Simulation summary

r²SCAN+SOC run on trigonal FrAgSnF6 (space group #149) finished: cell volume per atom = 22.4 Å³/atom